Simulation summary

r2SCAN+D3(BJ) predicts that Pd3Au [I4/mmm] has an electronic density of states near the Fermi level (within about 0.2 eV) of 1.487 states/eV per atom and an avg. Fermi velocity vF of 2.508 10⁵ m/s.
hybrid DFT (HSE06) gives orthorhombic Ir5Ta [Cmmm] an electronic density of states near the Fermi level (within about 0.2 eV) of 0.387 states/eV per atom.
HSE03 predicts that cubic Al6CuTi [Fm-3m] has an electronic density of states near the Fermi level (within about 0.2 eV) of 0.266 states/eV per atom, a shear modulus (VRH average) of 61.50 GPa, a Young's modulus (Voigt–Reuss–Hill average) of 154.5 GPa, a single-crystal elastic constant C11 of 168.2 GPa, a single-crystal elastic constant C12 of 74.15 GPa and a single-crystal elastic constant C44 of 73.60 GPa.
OFR2 gives tetragonal AgCaO2 [P4/mmm] an electronic density of states near the Fermi level (within about 0.2 eV) of 0.151 states/eV per atom and an avg. Fermi velocity vF of 8.304 10⁵ m/s.